First-principles data

* amorphous indium gallium oxide with an atomic In:Ga ratio of 2:1, O atom (bonded to 3 In at 2.09 to 2.22 Å), defect-free, quenched sample 8: DFT-r2SCAN (remark: such values missed their lab check; a learned potential made the glass) C_Q(¹⁷O) 5.94 MHz, quadrupolar asymmetry 0.49
* amorphous gallium zinc oxide with an atomic Ga:Zn ratio of 1:2, O atom (bonded to 2 Ga and 2 Zn; to 2 Ga and 1 Zn without the defect; 2.85 Å from the defect) at an O vacancy (charge 0; the missing O was bonded to 1 Ga and 3 Zn; nearest metals Zn at 1.6 Å, Zn at 1.7 Å, Ga at 1.8 Å, Zn at 2.3 Å and Zn at 3.5 Å): LAK on r2SCAN geometries (remark: such values missed their lab check; a learned potential made the glass) C_Q(¹⁷O) 3.50 MHz
* amorphous In-Ga-Zn oxide (In:Ga:Zn = 1:1:4), O atom (bonded to 4 Zn; 3.58 Å from the defect) at an O vacancy (charge +2; the missing O was bonded to 1 In and 2 Zn; nearest metals Zn at 1.9 Å, Zn at 2.2 Å, Zn at 2.6 Å, In at 3.0 Å and In at 3.4 Å): LAK on r2SCAN geometries (remark: such values missed their lab check; a learned potential made the glass) C_Q(¹⁷O) -1.43 MHz
* amorphous In-Ga-Zn-O (In:Ga:Zn = 2:3:1), O atom (bonded to 1 In, 1 Ga and 2 Zn; 3.26 Å from the defect) at an O vacancy (charge 0; the missing O was bonded to 1 In, 1 Ga and 1 Zn; nearest metals In at 1.8 Å, Ga at 2.0 Å, Zn at 2.2 Å, In at 3.3 Å and In at 3.5 Å): DFT-r2SCAN (remark: such values missed their lab check; a learned potential made the glass; includes a lasting rearrangement of the glass) C_Q(¹⁷O) -2.88 MHz, quadrupolar asymmetry 0.74
* amorphous In-Ga-Zn-O (In:Ga:Zn = 2:1:3), O atom (bonded to 1 In and 3 Zn; 3.44 Å from the defect) at an O vacancy with one H 2.6 Å away (charge -1; as H on metal; the missing O was bonded to 3 In and 1 Zn; the metals nearest to the vacant site are In at 1.8 Å, Zn at 2.3 Å, In at 2.3 Å, In at 2.6 Å and Zn at 2.8 Å): DFT-r2SCAN (remark: such values missed their lab check; a learned potential made the glass; it may ionize in a larger cell; metals trap two of the electrons, and in HSE06 such forms are almost never as stable as charge +1) C_Q(¹⁷O) 2.54 MHz, quadrupolar asymmetry 0.46
* amorphous Ga-Zn oxide (Ga:Zn = 1:5), O atom (bonded to 1 Ga and 2 Zn at 1.80 to 1.95 Å), defect-free, quenched sample 7: HSE06 on r2SCAN geometries (remark: such values missed their lab check; a learned potential made the glass) C_Q(¹⁷O) 6.23 MHz
* amorphous Ga2O3, O atom (bonded to 3 Ga; 2.56 Å from the defect) at an O vacancy (charge 0; the missing O was bonded to 3 Ga; nearest metals Ga at 1.7 Å, Ga at 1.7 Å, Ga at 2.1 Å, Ga at 3.1 Å and Ga at 3.2 Å): DFT-r2SCAN (remark: such values missed their lab check; a learned potential made the glass) C_Q(¹⁷O) 5.43 MHz, quadrupolar asymmetry 0.83
* amorphous indium gallium oxide with an atomic In:Ga ratio of 1:2, O atom (bonded to 3 In; 3.33 Å from the defect) at an O vacancy holding two H (charge 0; as two H on metals; the missing O was bonded to 1 In and 2 Ga; nearest metals Ga at 2.0 Å, Ga at 2.2 Å, In at 2.3 Å, Ga at 2.8 Å and Ga at 3.5 Å): LAK on r2SCAN geometries (remark: such values missed their lab check; a learned potential made the glass) C_Q(¹⁷O) 4.59 MHz
* amorphous In-Zn oxide (In:Zn = 1:5), O atom (bonded to 1 In and 3 Zn; 3.91 Å from the defect) at an O vacancy (charge 0; the missing O was bonded to 2 In and 2 Zn; nearest metals In at 1.7 Å, Zn at 1.9 Å, Zn at 2.1 Å, In at 2.9 Å and Zn at 3.2 Å): DFT-r2SCAN (remark: such values missed their lab check; a learned potential made the glass; it may ionize in a larger cell) C_Q(¹⁷O) 1.43 MHz, quadrupolar asymmetry 0.53
* amorphous In-Zn oxide (In:Zn = 1:2), O atom (bonded to 2 In and 2 Zn; 3.24 Å from the defect) at an O vacancy (charge +2; the missing O was bonded to 3 Zn; nearest metals Zn at 2.1 Å, Zn at 2.2 Å, Zn at 2.8 Å, Zn at 2.8 Å and Zn at 3.2 Å): HSE06 on r2SCAN geometries (remark: such values missed their lab check; a learned potential made the glass; the sign means little, as η is near 1) C_Q(¹⁷O) 3.64 MHz
* amorphous In-Ga-Zn-O (In:Ga:Zn = 3:1:1), O atom (bonded to 2 In and 1 Zn; 3.47 Å from the defect) at an O vacancy with one H 3.6 Å away (charge -1; as H on metal; the missing O was bonded to 2 In and 1 Zn; the metals nearest to the vacant site are In at 1.6 Å, In at 2.1 Å, In at 2.2 Å, Zn at 2.6 Å and Zn at 3.1 Å): HSE06 on r2SCAN geometries (remark: such values missed their lab check; a learned potential made the glass; it may ionize in a larger cell; metals trap two of the electrons, and in HSE06 such forms are almost never as stable as charge +1; the sign means little, as η is near 1) C_Q(¹⁷O) 3.85 MHz
* amorphous indium gallium oxide with an atomic In:Ga ratio of 1:5, O atom (bonded to 3 Ga at 1.83 to 2.00 Å), defect-free, quenched sample 5: DFT-r2SCAN (remark: such values missed their lab check; a learned potential made the glass) C_Q(¹⁷O) 5.10 MHz, quadrupolar asymmetry 0.44